Computed values

[r2SCAN meta-GGA] a-InGaZnO₄ obtained at a quenching rate of 270 K ps⁻¹, Zn atom (bonded to 5 O; 2.53 Å from the defect) at interstitial H (charge -1; as a hydroxyl; nearest metals Zn at 2.5 Å, Ga at 2.8 Å, In at 2.9 Å, Zn at 3.0 Å and Ga at 3.1 Å) (remark: such values missed their lab check; a learned potential made the glass; metals trap two of the electrons, and in HSE06 such forms are almost never as stable as charge +1; includes a lasting rearrangement of the glass): electric quadrupole interaction constant C_Q(⁶⁷Zn) = 22.8 MHz, quadrupolar asymmetry = 0.31
[HSE06 on r2SCAN geometries] a-In-Zn-O (cation ratio In:Zn = 1:3), Zn atom (bonded to 4 O; 3.91 Å from the defect) at an O vacancy holding one H (charge -1; as H on metal; the missing O was bonded to 1 In and 3 Zn; nearest metals Zn at 2.0 Å, Zn at 2.1 Å, Zn at 2.4 Å, In at 2.5 Å and Zn at 3.1 Å) (remark: such values missed their lab check; a learned potential made the glass; it may ionize in a larger cell; metals trap two of the electrons, and in HSE06 such forms are almost never as stable as charge +1; includes a lasting rearrangement of the glass): electric quadrupole interaction constant C_Q(⁶⁷Zn) = -15.8 MHz
[r2SCAN with semicore states] a-In–Ga–Zn–O with cation ratio In:Ga:Zn = 1:1:2, Zn atom (bonded to 4 O at 1.92 to 2.04 Å), pristine structure from quench run 1 (remark: such values missed their lab check; a learned potential made the glass): electric quadrupole interaction constant C_Q(⁶⁷Zn) = -14.9 MHz
[HSE06 on r2SCAN geometries] a-In–Ga–Zn–O with cation ratio In:Ga:Zn = 2:1:2, Zn atom (bonded to 5 O; 3.54 Å from the defect) at interstitial H (charge +1; as a hydroxyl; nearest metals Ga at 2.3 Å, Ga at 2.5 Å, Zn at 2.7 Å, Ga at 3.3 Å and In at 3.3 Å) (remark: such values missed their lab check; a learned potential made the glass; includes a lasting rearrangement of the glass): electric quadrupole interaction constant C_Q(⁶⁷Zn) = -25.6 MHz
[LAK on r2SCAN geometries] a-In–Ga–Zn–O with cation ratio In:Ga:Zn = 5:1:6, Zn atom (bonded to 4 O; 3.54 Å from the defect) at an O vacancy holding one H (charge -1; as H on metal; the missing O was bonded to 2 In and 2 Zn; nearest metals Zn at 1.8 Å, In at 2.0 Å, Zn at 2.3 Å, In at 2.7 Å and In at 3.7 Å) (remark: such values missed their lab check; a learned potential made the glass; it may ionize in a larger cell; metals trap two of the electrons, and in HSE06 such forms are almost never as stable as charge +1): electric quadrupole interaction constant C_Q(⁶⁷Zn) = 13.6 MHz
[HSE06 on r2SCAN geometries] a-In–Ga–Zn–O with cation ratio In:Ga:Zn = 3:1:2, Zn atom (bonded to 4 O; 3.20 Å from the defect) at an O vacancy holding one H (charge +1; as H on metal; the missing O was bonded to 2 In, 1 Ga and 1 Zn; nearest metals Zn at 2.0 Å, In at 2.1 Å, Ga at 2.3 Å, In at 2.5 Å and Zn at 3.2 Å) (remark: such values missed their lab check; a learned potential made the glass): electric quadrupole interaction constant C_Q(⁶⁷Zn) = -21.1 MHz
[LAK on r2SCAN geometries] a-In–Ga–Zn–O with cation ratio In:Ga:Zn = 2:1:1, Zn atom (with a share of the trapped electrons; neighbours O at 2.02, 2.10 and 2.18 Å; nearest metal Zn at 2.57 Å; 1.58 Å from the defect) at an O vacancy (charge 0; the missing O was bonded to 2 In and 2 Zn; nearest metals Zn at 1.6 Å, Zn at 1.9 Å, In at 2.1 Å, In at 2.5 Å and Ga at 3.4 Å) (remark: such values missed their lab check; a learned potential made the glass): electric quadrupole interaction constant C_Q(⁶⁷Zn) = -15.8 MHz, quadrupolar asymmetry = 0.26
[HSE06 on r2SCAN geometries] amorphous In-Zn oxide (In:Zn = 2:1), Zn atom (bonded to 4 O; 3.75 Å from the defect) at an O vacancy holding one H (charge -1; as H on metal; the missing O was bonded to 3 In; nearest metals In at 2.0 Å, In at 2.0 Å, In at 2.2 Å, In at 3.3 Å and In at 3.8 Å) (remark: such values missed their lab check; a learned potential made the glass; the structure isn't a minimum in HSE06; it may ionize in a larger cell; metals trap two of the electrons, and in HSE06 such forms are almost never as stable as charge +1; includes a lasting rearrangement of the glass; the sign means little, as η is near 1): electric quadrupole interaction constant C_Q(⁶⁷Zn) = 18.3 MHz
[LAK on r2SCAN geometries] a-In–Ga–Zn–O with cation ratio In:Ga:Zn = 1:3:6, Zn atom (bonded to 4 O; 3.29 Å from the defect) at interstitial H (charge -1; as H on metal; nearest metals Ga at 1.6 Å, Zn at 1.9 Å, Zn at 2.6 Å, Ga at 2.7 Å and Ga at 3.1 Å) (remark: such values missed their lab check; a learned potential made the glass; usually not the lowest form at this charge): electric quadrupole interaction constant C_Q(⁶⁷Zn) = 15.0 MHz
[r2SCAN meta-GGA] a-In-Zn-O (cation ratio In:Zn = 1:5), Zn atom (bonded to 4 O at 1.90 to 2.01 Å), pristine structure from quench run 1 (remark: such values missed their lab check; a learned potential made the glass): electric quadrupole interaction constant C_Q(⁶⁷Zn) = -13.9 MHz, quadrupolar asymmetry = 0.80
[LAK on r2SCAN geometries] amorphous Ga-Zn oxide (Ga:Zn = 1:5), Zn atom (bonded to 4 O; 3.99 Å from the defect) at an O vacancy holding two H (charge 0; as two H on metals; the missing O was bonded to 2 Ga and 1 Zn; nearest metals Ga at 1.7 Å, Zn at 1.9 Å, Ga at 2.9 Å, Zn at 3.4 Å and Zn at 3.6 Å) (remark: such values missed their lab check; a learned potential made the glass; includes a lasting rearrangement of the glass): electric quadrupole interaction constant C_Q(⁶⁷Zn) = 26.9 MHz
[LAK on r2SCAN geometries] a-In-Zn-O (cation ratio In:Zn = 1:1), Zn atom (bonded to 4 O; 2.80 Å from the defect) at interstitial H (charge -1; as a hydroxyl; nearest metals Zn at 2.5 Å, In at 2.6 Å, In at 2.7 Å, Zn at 2.8 Å and In at 2.8 Å) (remark: such values missed their lab check; a learned potential made the glass; it may ionize in a larger cell; metals trap two of the electrons, and in HSE06 such forms are almost never as stable as charge +1; includes a lasting rearrangement of the glass): electric quadrupole interaction constant C_Q(⁶⁷Zn) = 31.4 MHz
[HSE06 on r2SCAN geometries] a-In–Ga–Zn–O with cation ratio In:Ga:Zn = 1:1:4, Zn atom (bonded to 5 O; 2.49 Å from the defect) at interstitial H (charge -1; as a hydroxyl; nearest metals In at 2.4 Å, Zn at 2.5 Å, In at 2.6 Å, Zn at 2.6 Å and Ga at 3.5 Å) (remark: such values missed their lab check; a learned potential made the glass; it may ionize in a larger cell; metals trap two of the electrons, and in HSE06 such forms are almost never as stable as charge +1): electric quadrupole interaction constant C_Q(⁶⁷Zn) = 12.0 MHz
[r2SCAN meta-GGA] a-In–Ga–Zn–O with cation ratio In:Ga:Zn = 4:2:3, Zn atom (bonded to 5 O; 3.77 Å from the defect) at an O vacancy (charge +2; the missing O was bonded to 2 In and 2 Zn; nearest metals In at 2.2 Å, Zn at 2.3 Å, Zn at 2.4 Å, In at 2.5 Å and In at 3.4 Å) (remark: such values missed their lab check; a learned potential made the glass; the sign means little, as η is near 1): electric quadrupole interaction constant C_Q(⁶⁷Zn) = -12.7 MHz, quadrupolar asymmetry = 0.98
[LAK on r2SCAN geometries] a-In–Ga–Zn–O with cation ratio In:Ga:Zn = 3:1:1, Zn atom (neighbours O at 1.89, 1.95 and 1.99 Å; H at 1.76 Å; nearest metal Zn at 2.77 Å; 1.76 Å from the defect) at an O vacancy holding one H (charge -1; as H on metal; the missing O was bonded to 2 In and 1 Zn; nearest metals In at 1.6 Å, In at 2.1 Å, In at 2.2 Å, Zn at 2.6 Å and Zn at 3.1 Å) (remark: such values missed their lab check; a learned potential made the glass; it may ionize in a larger cell; metals trap two of the electrons, and in HSE06 such forms are almost never as stable as charge +1): electric quadrupole interaction constant C_Q(⁶⁷Zn) = -24.3 MHz, quadrupolar asymmetry = 0.84
[LAK on r2SCAN geometries] amorphous Ga-Zn oxide (Ga:Zn = 1:1), Zn atom (bonded to 4 O; 3.32 Å from the defect) at an O vacancy holding one H (charge -1; as H on metal; the missing O was bonded to 2 Ga and 1 Zn; nearest metals Ga at 1.9 Å, Zn at 1.9 Å, Ga at 2.4 Å, Zn at 3.2 Å and Ga at 3.3 Å) (remark: such values missed their lab check; a learned potential made the glass; metals trap two of the electrons, and in HSE06 such forms are almost never as stable as charge +1): electric quadrupole interaction constant C_Q(⁶⁷Zn) = -26.4 MHz